Calculated properties

monoclinic Li₂MnSe₄V (space group P2/m) / r2SCAN / calculated bandgap: 0.00 eV
monoclinic ordered NiGe₀.₂₅Si₀.₇₅ (space group P2₁/m) / HSE06 / calculated bandgap: 0.00 eV
trigonal F₆GaHgRb (space group P312) / r2SCAN / calculated bandgap: 3.78 eV
AlSiP3 (space group Pnma) / HSE06 / calculated bandgap: 0.87 eV
triclinic C₂₇H₄₁NO₈S (space group P1) / HSE06 / calculated bandgap: 4.48 eV
tetragonal Ba₂BrLuS₃ (space group P4/nmm) / HSE06 / calculated bandgap: 3.31 eV
orthorhombic CuLaS₃Sn (space group Cmcm) / HSE06 / calculated bandgap: 1.96 eV
antiperovskite Ca₃GeN / r2SCAN / calculated bandgap: 0.00 eV
tetragonal BeCu₂GeS₄ (space group I-42m) / r2SCAN / calculated bandgap: 0.69 eV
rhombohedral Br₈Na₃NiTl₃ (space group R-3m) / HSE06 / calculated bandgap: 2.89 eV
triclinic Ag₇NbS₆ (space group P1) / HSE06 / calculated bandgap: 1.53 eV
orthorhombic Bi₂Sc₅ (space group Cmcm) / r2SCAN / calculated bandgap: 0.00 eV
Sr2Pd3CuSi2 (space group P3m1) / r2SCAN / calculated bandgap: 0.00 eV
imiterite Ag₂HgS₂ / HSE06 / calculated bandgap: 1.46 eV
NiSbAs (space group Pmn21) / HSE06 / calculated bandgap: 0.00 eV
C11H11CuN3O8 (space group P-1) / HSE06 / calculated bandgap: 3.00 eV